Simulation summary

Task: estimate the HSE06 result for Au1 Li2 P1 Se4 in I-42m, no. 121.
Answer: hole effective mass (harmonic mean over directions) 0.964 m₀

Q: What does r2SCAN give for ordered AlSiAs0.5P0.5 in Cm, no. 8?
A: The hole effective mass (harmonic mean over directions) is 0.276 m₀, the ω_max(Γ) of the simulation cell is 487.1 cm^-1 and the alloy formation enthalpy from the P3m1 parent compounds AlSiP and AlSiAs is 1.379 meV/atom.